First-principles data

Q: What does DFT (PBEsol) give for tetragonal NbCu (P4/mmm)?
A: The density of states N(E) averaged over approximately E_F ± 0.2 eV is 0.813 states/eV per atom, the average band velocity magnitude at E_F is 5.529 10⁵ m/s, the polycrystalline shear modulus in the Voigt-Reuss-Hill approximation is 59.61 GPa, the VRH-averaged elastic modulus E is 161.2 GPa, the elastic modulus C11 is 257.5 GPa and the elastic modulus C12 is 141.4 GPa.

Task: estimate the PBEsol+SOC result for C15 LaPt2 (Fd-3m).
Answer: density of states N(E) averaged over approximately E_F ± 0.2 eV 0.410 states/eV per atom

Task: estimate the rSCAN result for cubic ZrAuCuAl (F-43m).
Answer: density of states N(E) averaged over approximately E_F ± 0.2 eV 0.334 states/eV per atom and average band velocity magnitude at E_F 6.760 10⁵ m/s

Q: What does DFT (PBEsol) give for tetragonal LaHf2Ga2 (I4/mmm)?
A: The density of states N(E) averaged over approximately E_F ± 0.2 eV is 1.135 states/eV per atom.

Task: estimate the DFT-LDA result for cubic TaRhCu4 (F-43m).
Answer: density of states N(E) averaged over approximately E_F ± 0.2 eV 0.319 states/eV per atom

Task: estimate the BEEF-vdW result for trigonal Hf2SSe2Te (P3m1) (+1.5% axial strain in the [11-20] direction).
Answer: density of states N(E) averaged over approximately E_F ± 0.2 eV 0.217 states/eV per atom, elastic strain energy 1.472 meV atom⁻¹ and uniaxial tensile stress (negative in compression) 1.265 GPa

Q: What does r2SCAN meta-GGA give for tetragonal Hf2ZrVN4 (P4mm) (with the lattice vectors of Hf2ZrTiN4)?
A: The density of states N(E) averaged over approximately E_F ± 0.2 eV is 0.284 states/eV per atom, the spin polarization P close to the Fermi level is 20.71 % and the maximum local spin moment is 1.861 μ_B.

Q: What does rSCAN give for orthorhombic Mo2InSn3 (Fmm2)?
A: The density of states N(E) averaged over approximately E_F ± 0.2 eV is 0.585 states/eV per atom.

Task: estimate the HSE06 hybrid DFT result for tetragonal LuScZnIn (I4/mmm).
Answer: density of states N(E) averaged over approximately E_F ± 0.2 eV 0.513 states/eV per atom

Task: estimate the r2SCAN meta-GGA result for monoclinic Ta2Mo2CN (Pm).
Answer: density of states N(E) averaged over approximately E_F ± 0.2 eV 0.397 states/eV per atom, Drude ħω_p (rms average over x, y and z) 5.049 eV and bulk resistivity × MFP, directional mean 11.50 10⁻¹⁶ Ω m²

Task: estimate the r2SCAN meta-GGA result for orthorhombic nickel germanide ((001) biaxial strain, ε_∥ = -3%, ε_⊥ = 0).
Answer: density of states N(E) averaged over approximately E_F ± 0.2 eV 0.298 states/eV per atom, elastic strain energy 29.36 meV atom⁻¹ and avg. in-plane stress (+ = tension) -12.79 GPa

Q: What does mBEEF give for orthorhombic VHf2WC4 (Pmmm)?
A: The density of states N(E) averaged over approximately E_F ± 0.2 eV is 0.417 states/eV per atom.

Q: What does HSE06 hybrid DFT give for trigonal HfAlSi (P3_212)?
A: The density of states N(E) averaged over approximately E_F ± 0.2 eV is 0.536 states/eV per atom.

Q: What does DFT-LDA give for hexagonal Ti2CAs (P6_3/mmc)?
A: The density of states N(E) averaged over approximately E_F ± 0.2 eV is 0.564 states/eV per atom.

Q: What does DFT-LDA give for InGa2AlP4 (C2/m) (on the lattice of InGa2AlAs4)?
A: The density of states N(E) averaged over approximately E_F ± 0.2 eV is 0.390 states/eV per atom.

Task: estimate the r2SCAN meta-GGA result for V6ZnSb (Pm-3).
Answer: density of states N(E) averaged over approximately E_F ± 0.2 eV 1.587 states/eV per atom

Q: What does r2SCAN meta-GGA give for Hg7Cu (Fmmm) (on the lattice of Ag7Cu) (remark: doubtful)?
A: The density of states N(E) averaged over approximately E_F ± 0.2 eV is 0.337 states/eV per atom.

Q: What does r2SCAN meta-GGA give for trigonal CaYZn2Ge2 (P-3m1) (with the lattice vectors of CaYCu2Ge2) (remark: doubtful: it relaxed to a cell whose proportions differ from the given one's by over 8%)?
A: The density of states N(E) averaged over approximately E_F ± 0.2 eV is 0.327 states/eV per atom.

Task: estimate the N12 result for ScNi4In (F-43m).
Answer: density of states N(E) averaged over approximately E_F ± 0.2 eV 0.709 states/eV per atom

Task: estimate the MS-B86bl result for tetragonal MgHfSb (P4/nmm).
Answer: density of states N(E) averaged over approximately E_F ± 0.2 eV 0.305 states/eV per atom

Task: estimate the DFT-LDA result for tetragonal Ir2CuZn (P4mm) (+1.5% axial strain in the [100] direction).
Answer: density of states N(E) averaged over approximately E_F ± 0.2 eV 0.819 states/eV per atom, average band velocity magnitude at E_F 3.351 10⁵ m/s, elastic strain energy 1.906 meV atom⁻¹ and uniaxial tensile stress (negative in compression) 2.668 GPa

Q: What does r2SCAN meta-GGA give for CoNiAl2 (Cm) (on the lattice of PtNiAl2)?
A: The density of states N(E) averaged over approximately E_F ± 0.2 eV is 0.516 states/eV per atom, the average band velocity magnitude at E_F is 3.847 10⁵ m/s, the spin polarization P close to the Fermi level is -43.41 %, the maximum local spin moment is 1.366 μ_B, the Drude ħω_p (rms average over x, y and z) is 4.837 eV and the bulk resistivity × MFP, directional mean is 12.12 10⁻¹⁶ Ω m².

Task: estimate the DFT (PBEsol) result for tetragonal Ta4WRe (P4/mmm).
Answer: density of states N(E) averaged over approximately E_F ± 0.2 eV 0.654 states/eV per atom, polycrystalline shear modulus in the Voigt-Reuss-Hill approximation 101.7 GPa, VRH-averaged elastic modulus E 269.1 GPa, elastic modulus C11 409.5 GPa, elastic modulus C12 188.7 GPa and elastic modulus C13 175.6 GPa

Q: What does rev-vdW-DF2 give for Ge2PtS2Te (P3m1)?
A: The density of states N(E) averaged over approximately E_F ± 0.2 eV is 0.682 states/eV per atom.

Task: estimate the HSE06 hybrid DFT result for cubic Cu3In (Pm-3m).
Answer: density of states N(E) averaged over approximately E_F ± 0.2 eV 0.222 states/eV per atom and average band velocity magnitude at E_F 14.41 10⁵ m/s

Task: estimate the DFT-LDA result for tetragonal HfPdCuSn2 (I-4m2).
Answer: density of states N(E) averaged over approximately E_F ± 0.2 eV 0.368 states/eV per atom

Q: What does TM give for tetragonal WPt2Cu (P4/mmm)?
A: The density of states N(E) averaged over approximately E_F ± 0.2 eV is 0.461 states/eV per atom and the average band velocity magnitude at E_F is 5.509 10⁵ m/s.

Task: estimate the r2SCAN+D3(BJ) result for tetragonal Cd2Cu (I4/mmm).
Answer: density of states N(E) averaged over approximately E_F ± 0.2 eV 0.217 states/eV per atom and average band velocity magnitude at E_F 14.67 10⁵ m/s

Q: What does WC give for LaScGa2 (P4/mmm)?
A: The density of states N(E) averaged over approximately E_F ± 0.2 eV is 0.633 states/eV per atom, the average band velocity magnitude at E_F is 3.601 10⁵ m/s, the Drude ħω_p (rms average over x, y and z) is 3.709 eV, the in-plane Drude plasma frequency is 4.054 eV, the ħω_p,c is 2.899 eV and the bulk resistivity × MFP, directional mean is 17.59 10⁻¹⁶ Ω m².

Task: estimate the r2SCAN meta-GGA result for CaCoSn (P4/nmm).
Answer: density of states N(E) averaged over approximately E_F ± 0.2 eV 0.549 states/eV per atom, spin polarization P close to the Fermi level -13.37 % and maximum local spin moment 1.688 μ_B

Q: What does HSEsol give for tetragonal Rh5CuAl4 (P4/mmm)?
A: The density of states N(E) averaged over approximately E_F ± 0.2 eV is 0.195 states/eV per atom.

Task: estimate the r2SCAN meta-GGA result for A15 V3Ir (Pm-3n) (-3% axial strain in the [001] direction).
Answer: density of states N(E) averaged over approximately E_F ± 0.2 eV 0.542 states/eV per atom, elastic strain energy 17.13 meV atom⁻¹ and uniaxial tensile stress (negative in compression) -13.63 GPa